First-principles data

At the r²SCAN+rVV10 level, MgAl₂Sb₂Te (Imm2) shows a heat of formation of -0.43 eV atom⁻¹.

According to r²SCAN, Mo₂OS₃ (Cm) has a heat of formation of -1.20 eV atom⁻¹.

At the r²SCAN level, H₃P₇O₉ (P1) shows a heat of formation of -1.44 eV atom⁻¹.

At the GGA-PBEsol level, ZnSc₁₁N₁₂ (Cmmm) shows a heat of formation of -1.84 eV atom⁻¹.

According to r²SCAN+rVV10, Cs₃C₈ (R3̄m) has a heat of formation of -0.05 eV atom⁻¹.

At the r²SCAN level, TaW5Si2 (Pmma) shows a heat of formation of -0.14 eV atom⁻¹.

According to r²SCAN, RbNdS₂ (P6₃mc) has a heat of formation of -2.09 eV atom⁻¹.

According to HSE, Li2Sr(O2)2 (C2/m) has a heat of formation of -1.58 eV atom⁻¹.

In experiments on CdSe (P63mc), the formation enthalpy is -136.4 kJ/mol, or -0.7068 eV/atom. According to r²SCAN+rVV10, CdSe (Pa3̄) has a heat of formation of -0.67 eV atom⁻¹.

At the r²SCAN level, Zr(TeO₃)₂ (P4₁2₁2) shows a heat of formation of -1.92 eV atom⁻¹.

At the r²SCAN+U level, Li₃Cr₂VO₆ (C2/m) shows a heat of formation of -2.43 eV atom⁻¹.

According to r²SCAN, Ca₃Ga₂P₄ (C2/c) has a heat of formation of -1.05 eV atom⁻¹.

At the r²SCAN+U level, CaNiO₃ (Pnma) shows a heat of formation of -1.75 eV atom⁻¹.

At the r²SCAN+U+rVV10 level, Ni₂VRe₂AsO₁₄ (P3̄1c) shows a heat of formation of -1.68 eV atom⁻¹.

According to r²SCAN, AlSi₂C₂N (P6₃mc) has a heat of formation of -0.71 eV atom⁻¹.

At the HSE level, TlPO₃ (P4̄2₁c) shows a heat of formation of -1.91 eV atom⁻¹.

According to HSEsol, AgAl₂₃Sn₁₂Te₁₂ (P1) has a heat of formation of -0.13 eV atom⁻¹.

According to r²SCAN+rVV10, MgGaS₂Cl (R3m) has a heat of formation of -1.42 eV atom⁻¹.

At the r²SCAN+rVV10 level, K₂PdSe₂ (Cmc2₁) shows a heat of formation of -1.03 eV atom⁻¹.

At the r²SCAN+rVV10 level, Cs₂C₁₄Te₃ (P1̄) shows a heat of formation of -0.18 eV atom⁻¹.

At the r²SCAN level, Zr₆RuSn₂ (P6̄2m) shows a heat of formation of -0.51 eV atom⁻¹.

At the r²SCAN level, CaNi3Al2 (P4/nmm) shows a heat of formation of -0.37 eV atom⁻¹.

According to r²SCAN, Ni3Pb2Si (P63/mmc) has a heat of formation of -0.12 eV atom⁻¹.

According to r²SCAN, KRh₈Ga₆Bi₂ (P4/mmm) has a heat of formation of -0.62 eV atom⁻¹.

According to r²SCAN+rVV10, Nb₃Sb₄Te₃ (Im3̄m) has a heat of formation of -0.35 eV atom⁻¹.

According to r²SCAN+rVV10, GaAl₄S₈ (F4̄3m) has a heat of formation of -1.06 eV atom⁻¹.

According to r²SCAN, TiV₂C₂ (Fddd) has a heat of formation of -0.69 eV atom⁻¹.

At the r²SCAN level, IrInSn (F4̄3m) shows a heat of formation of -0.29 eV atom⁻¹.

According to r²SCAN+rVV10, PmCd₂F₇ (I4/m) has a heat of formation of -3.28 eV atom⁻¹.

According to r²SCAN, Ti₂GaSi₃ (Pmma) has a heat of formation of -0.49 eV atom⁻¹.

At the r²SCAN level, CoSn₂Ge (Cmce) shows a heat of formation of 0.10 eV atom⁻¹.

According to r²SCAN+U, α-CoV2O6 (C2/m) has a heat of formation of -2.12 eV atom⁻¹.